Simulation summary

With r²SCAN+D3(BJ), we obtain for mercury (space group P6/mmm) (-0.8% uniaxial strain along [0001]) a computed band-gap energy of 0.00 eV. In experiments on unstrained Hg (solid, R-3m), the band gap is 0 eV (a metal, no gap).
With mBJ, we obtain for cubic cesium lead fluoride a computed band-gap energy of 3.92 eV.
With B3PW91, we obtain for Al2AsSb (space group P3m1) (-2% biaxial strain in the (0001) plane) a computed min. direct gap of 1.488 eV.
With MACE-MPA-0 (machine-learned potential), we obtain for ordered MnGa0.5Al0.5In (space group P4mm) (remark: not the ground state) a minimum optical phonon frequency ω_min at the Γ point (imaginary modes negative) of 72.38 cm⁻¹.
Calculations on MnCsO2 (space group Cmce) with r2SCAN yield a largest local magnetic moment (spin contribution) of 3.730 μB.
Calculations on ZrSi2O6 (space group C222) (+1% uniaxial strain along [100]) with HSE06@PBE yield a computed min. direct gap of 6.955 eV.
With LDA, we obtain for ZrHf2C2N (space group P3m1) a DOS near EF (about ±0.2 eV) of 0.172 states/eV per atom.
With PBE, we obtain for magnesium oxide (space group Fm-3m) (+2.4% biaxial strain in the (001) plane) a density ρ of 3.383 g/cm³, a mean nearest-neighbour (NN) spacing of 2.092 angstrom, a shortest O nearest-neighbour distance of 2.092 angstrom, a longest O bond length in the first coordination shell of 2.174 angstrom and a strain perpendicular to the (001) plane of -1.486 %. As measured, unstrained MgO (Fm-3m) has a density of 3.58 g/cm³ (Irtran 5).
Calculations on GaB3P2Sb2 (space group R3m) with PBE yield a volume of 17.3 Å^3/atom.
With PBEsol, we obtain for LaLuO3 (space group R-3c) (at 4 GPa) a volume of 14.1 Å^3/atom.
With PBE, we obtain for ordered In0.25Al0.75As (space group Pm) a volume of 24.9 Å^3/atom.
With SevenNet-l3i5 (machine-learned potential), we obtain for a freestanding sheet of SnAsSe3 (+1.2% uniaxial strain in its plane, at right angles to a shortest lattice vector) a strain energy Es of 0.280 meV/atom and a uniaxial stress (tension positive) of 0.178 N/m.